Task: estimate the MACE-MPA-0+D3(BJ) (machine-learned potential) result for CdSiN2 (R3m).
Answer: volume 12.2 Å3/atom

Q: What does PBE0@PBE give for a neutral Se monovacancy (site 2 of 7) in Mo4SSe7 (No. 6) (supercell of 24 atoms)?
A: The calculated widest DOS gap near the Fermi level E_F is 1.457 eV and the calculated E_gap (HOMO-LUMO) is 1.457 eV.